{"formula": "AgCu2AuSn2", "sg": "I4mm", "case": "biaxially strained by +2% in the (100) plane", "xc": "PET-MAD-S 1.6 (machine-learned potential)", "strain energy per atom [meV/atom]": 5.129, "average in-plane stress (tensile positive) [GPa]": 2.056}
{"formula": "Hf2CuAl3", "sg": "Cm", "case": "-1% biaxial strain in the (001) plane", "xc": "PET-MAD-S 1.6 (machine-learned potential)", "strain energy per atom [meV/atom]": 2.749, "average in-plane stress (tensile positive) [GPa]": -2.702}
{"formula": "In2PSb", "sg": "P3m1", "case": "biaxially strained by +1% in the (11-20) plane", "xc": "MACE-MPA-0 (machine-learned potential)", "strain energy per atom [meV/atom]": 1.595, "average in-plane stress (tensile positive) [GPa]": 0.818}
{"formula": "mixed-valence perovskite CsAuCl3", "case": "uniaxial [001] strain of +2.4%", "xc": "PBEsol", "strain energy per atom [meV/atom]": 1.339, "σ_uniaxial (tensile > 0) [GPa]": 0.699}
{"formula": "ScGaN2", "sg": "P4/mmm", "case": "+1.6% [110] uniaxial strain, lateral dimensions fixed", "xc": "PBEsol", "strain energy per atom [meV/atom]": 2.872, "σ_uniaxial (tensile > 0) [GPa]": 5.289}
{"formula": "NaBiO2", "sg": "R-3m", "case": "biaxially strained by +3% in the (10-10) plane", "xc": "SevenNet-0+D3(BJ) (machine-learned potential)", "strain energy per atom [meV/atom]": 9.690, "average in-plane stress (tensile positive) [GPa]": 3.314}
{"formula": "Mo3P", "sg": "I-42m", "case": "-1.5% uniaxial strain along [001]", "xc": "PET-OMat-S (machine-learned potential)", "strain energy per atom [meV/atom]": 2.581, "σ_uniaxial (tensile > 0) [GPa]": -3.895}
{"formula": "RuRhCo2", "sg": "Cmmm", "case": "biaxially strained by +1.6% in the (001) plane", "xc": "PET-OMat-S (machine-learned potential)", "strain energy per atom [meV/atom]": 7.499, "average in-plane stress (tensile positive) [GPa]": 5.872}